First-principles data

According to r²SCAN, an O atom (bonded to 2 In and 2 Ga; to 1 In and 2 Ga without the defect; 3.79 Å from the defect) at an O vacancy holding one H (charge -1; as H on metal; the missing O was bonded to 1 In and 2 Ga; nearest metals Ga at 1.7 Å, In at 1.8 Å, Ga at 2.1 Å, Ga at 3.0 Å and Ga at 3.5 Å) in non-crystalline In–Ga–Zn oxide with [In]:[Ga]:[Zn] = 2:3:1 (remark: such values missed their lab check; a learned potential made the glass; the structure isn't a minimum in HSE06; metals trap two of the electrons, and in HSE06 such forms are almost never as stable as charge +1; includes a lasting rearrangement of the glass) has a quadrupole coupling C_Q of ¹⁷O of 4.80 MHz and a field-gradient asymmetry η of 0.23.